First-principles data

Calculations on Ba3La3YO9 (R3) with mBEEF (remark: doubtful: it includes the strain energy of another functional's geometry) yield an energy of formation of -3.41 eV/atom.
With hybrid DFT (HSE06), we obtain for an iron-on-boron substitution in chalcopyrite CuBSe2 (I-42d) (1 in 10) a computed gap between filled and empty levels of 1.032 eV, a net spin moment of the cell of 5 μB and a largest spin moment on one atom of 3.761 μB.
With DFT (PBEsol), we obtain for the (11-20) surface of IrCo2Pt (R-3m) (5.3 Å film) a net moment of 1.12 μB/atom.
Calculations on a neutral vacant molybdenum site (site 3 of 3) in ZrMo3S6Te2 (P3m1) (36-atom cell) with r2SCAN+rVV10 yield a density of states within about 0.4 eV of the Fermi level of 0.357 states/eV per atom.
Calculations on the full-Heusler HfNi2Sn(110) surface (Fm-3m) (4.4 Å film) with DFT (PBEsol) yield a density of states within about 0.2 eV of the Fermi level of 0.821 states/eV per atom.
Calculations on a neutral hydrogen interstitial defect in La2Ir4AlSn3 (P-4m2) (30-atom cell) with DFT (PBEsol) yield a density of states within about 0.4 eV of the Fermi level of 0.573 states/eV per atom.
Calculations on an antimony-on-sulfur substitution in FeSeS (P2_1/c) (1 in 8) with r2SCAN+rVV10 (remark: doubtful: it includes the strain energy of another functional's geometry) yield a substitution energy of 2.05 eV.
With hybrid DFT (HSE06), we obtain for the (001) surface of CsInBr2 (C2/c) (10.0 Å film) an ionization energy of 4.75 eV.
With r2SCAN+D3(BJ), we obtain for Ta2S (P4/nmm) a density of states within about 0.4 eV of the Fermi level of 0.458 states/eV per atom.
Calculations on Ge8Si5C3 (Cm) with DFT-LDA yield a density of states within about 0.4 eV of the Fermi level of 0.119 states/eV per atom.
With hybrid DFT (HSE06), we obtain for O substituting for N in CaCo2Si2N (I4/mmm) (1 in 5) (remark: doubtful: it includes the strain energy of another functional's geometry) a substitution energy of -2.36 eV.
With HSE06@PBE, we obtain for the alpha-gallium oxide(0001) surface (R-3c) (6.7 Å film) a computed smallest direct gap of 4.810 eV. When bulk Ga2O3 (α (corundum), R-3c) is measured, the smallest direct gap is 5.3 eV.
With PET-OMat-S (machine-learned potential), we obtain for a tin-on-indium substitution in L21 HfAu2In (1 in 8) a substitution energy of 0.44 eV.
With hybrid DFT (HSE06), we obtain for SrCaZnAs2 (Cmc21) a volume of 25.3 Å³/atom.
With DFT (r2SCAN), we obtain for the Y3Cu2In3(10-10) surface (P-62m) (19.4 Å film) a density of states within about 0.2 eV of the Fermi level of 0.707 states/eV per atom.
With HISS, we obtain for the AgZn2GaS4(100) surface (I-42m) (11.0 Å film) an ionization energy of 7.23 eV.
With PET-OMat-S (machine-learned potential), we obtain for a neutral vacant boron site in Ga2Al3BAs6 (Cm) (72-atom cell, from the pure elements) a defect formation energy of 0.69 eV.
With PBEsol+DMFT, we obtain for a neutral Al-on-W antisite in Al2MnWO8 (Cmmm) (48-atom cell) a largest lasting moment of a d shell in the paramagnet of 2.887 μB and a largest instantaneous moment of a d shell of 3.115 μB.
With PET-OMAD-S+D3(BJ) (machine-learned potential), we obtain for a neutral Te vacancy (site 2 of 5) in Sb4SeTe5 (Cm) (30-atom cell, from the pure elements) a defect formation energy of 1.44 eV.
With DFT (PBEsol), we obtain for the Sc4Pd2AuIn(11-20) surface (R-3m) (11.8 Å film) a surface energy of 1.23 J/m2.
With DFT (PBEsol), we obtain for Ni3AgCu2Sn2 (Pm) a volume of 13.7 Å³/atom.
With HISS, we obtain for Hf2Au3Cu (P4mm) a computed band gap of 0.00 eV.
With hybrid DFT (HSE06), we obtain for a phosphorus-on-sulfur substitution in MgZn3STe3 (Amm2) (1 in 4) (remark: doubtful: it includes the strain energy of another functional's geometry) a substitution energy of 2.05 eV.
With GAM, we obtain for Fe6Cr2MoMn3 (Immm) (remark: doubtful: it includes the strain energy of another functional's geometry) an energy of formation of 0.32 eV/atom.
Calculations on a zirconium-on-titanium substitution in Ti2Pd5 (P-1) (1 in 8) with DFT (PBEsol) yield a substitution energy of -0.23 eV.
With HSEsol, we obtain for Mn2HfWO8 (Cmmm) (remark: not the ground state) a net moment of 0.67 μB/atom.
Calculations on a neutral copper-on-aluminum antisite defect in CuGaAl (P4/nmm) (24-atom cell, from the pure elements) with DFT-LDA (remark: doubtful: it includes the strain energy of another functional's geometry) yield a defect formation energy of 0.89 eV.
Calculations on Cd4HgSeTe4 (Cm) with PET-MAD-S 1.6 (machine-learned potential) yield a lowest optical phonon at the zone centre (negative if imaginary) of 14.10 cm⁻¹.
Calculations on the HfRhAs(10-10) surface (P-62m) (17.2 Å film) with DFT (r2SCAN) yield a density of states within about 0.2 eV of the Fermi level of 0.475 states/eV per atom.
With DFT (PBEsol), we obtain for the NaLiZnO2(100) surface (C2/m) (15.8 Å film) an electron affinity of 2.30 eV.
Calculations on the Zr4TaN4(001) surface (I4/m) (6.9 Å film) with DFT (PBEsol) yield a density of states within about 0.2 eV of the Fermi level of 0.509 states/eV per atom.
Calculations on a silver-on-nickel substitution in D019 Ni3In (16.7% Ag) with DFT (r2SCAN) yield a largest spin moment on one atom of 0.225 μB.